HfN₂O₄Y₂Zr in C2, fixed La₂HfZrN₂O₄ cell; PBEsol; lowest optical-branch frequency at the BZ center (negative for an imaginary mode) 53.38 1/cm; average ε∞ 6.130; n_avg (long-wavelength limit, mean over directions) 2.476
Cu₅Nb in F-43m, at a pressure of 6 GPa; HSE06; lowest optical-branch frequency at the BZ center (negative for an imaginary mode) 80.13 1/cm
Mg₃N₃Ta in Cmcm; PBEsol; lowest optical-branch frequency at the BZ center (negative for an imaginary mode) 17.66 1/cm
Ga5Al2P3Sb4 in R3m, +1.5% biaxial strain in the (0001) plane; PBEsol; lowest optical-branch frequency at the BZ center (negative for an imaginary mode) 29.36 1/cm
Cl₂GaI in C2/m, at a pressure of 1.5 GPa; PET-OMat-S+D3(BJ) (machine-learned potential); lowest optical-branch frequency at the BZ center (negative for an imaginary mode) 29.09 1/cm
Ga₃InP₂Sb₂ in Pm, ε_[100] = -3%, uniaxial; r2SCAN; lowest optical-branch frequency at the BZ center (negative for an imaginary mode) 17.39 1/cm
BrTeY in Pmmn; LDA; lowest optical-branch frequency at the BZ center (negative for an imaginary mode) 48.32 1/cm
Cd₂Hg₃Se₅ in R3m; PBEsol; lowest optical-branch frequency at the BZ center (negative for an imaginary mode) 17.83 1/cm
Ba2Sc2O5 in P4/mmm, at 6 GPa; PBEsol; lowest optical-branch frequency at the BZ center (negative for an imaginary mode) 90.88 1/cm
Nb2Ta2CN3 in Pm; SevenNet-l3i5 (machine-learned potential); lowest optical-branch frequency at the BZ center (negative for an imaginary mode) 135.1 1/cm
Ga₃InSe₂Te₂ in R3m, +1% isotropic strain within the (0001) plane; r²SCAN+D3(BJ); lowest optical-branch frequency at the BZ center (negative for an imaginary mode) 18.42 1/cm
silicon carbide in Imm2; r2SCAN; lowest optical-branch frequency at the BZ center (negative for an imaginary mode) 268.2 1/cm
Ca2ZrMnO6 in Fm-3m; HSE06 (remark: not the ground state); lowest optical-branch frequency at the BZ center (negative for an imaginary mode) -204.8 1/cm
VZn5 in Cmmm; HSE06; lowest optical-branch frequency at the BZ center (negative for an imaginary mode) 122.9 1/cm
As₃Ga₃NSb in Amm2, fixed Ga₃AlNAs₃ cell; PBEsol; lowest optical-branch frequency at the BZ center (negative for an imaginary mode) 24.66 1/cm
TiRh3 in Pm-3m, -1.5% uniaxial strain along [111]; HSE06; lowest optical-branch frequency at the BZ center (negative for an imaginary mode) 169.5 1/cm